Simulation summary

formula & case & theory & remark & result \\
\hline
the gas-phase reaction TaI5 → TaI4 + I & - & CCSD(T)//PBE0-D3(BJ) & - & BDE at 298 K 181.5 kJ/mol \\
Mo(CO)6 adsorbed on hydroxylated monoclinic HfO2(-111), with 2.3 terminal OH and 2.3 bridging OH per nm² & coverage 0.76 per nm², intact & HSE06-D3//r2SCAN+rVV10 & not checked against measurements; a bond of the surface opens & binding energy to the surface (negative if bound) -1.21 eV \\
first transition state in the aqueous cleavage of the Si-O bond of Si(OSiH3)2F-OSiH3 (a cluster model of SiO2) by OH⁻ with N(CH3)4⁺ & 3 further explicit waters, etchant at 1 mol/L, its parts already together, associative path; at this point: Si-O forms & ωB97M-V/SMD//B3LYP-D4 & - & Wiberg bond index of the Si–O bond to the leaving group 0.76; intrinsic atomic orbital (IAO) charge on the Si center 2.00 e; net atomic charge of the leaving O from IAO population analysis -1.01 e \\
a-In–Ga–Zn–O with cation ratio In:Ga:Zn = 2:1:2 & Ga atom (bonded to 4 O at 1.82 to 1.93 Å), non-defective cell, melt-quench realization 2 & LAK on r2SCAN geometries & such values missed their lab check; a learned potential made the glass & nuclear quadrupole coupling constant C_Q of ⁷¹Ga 19.8 MHz \\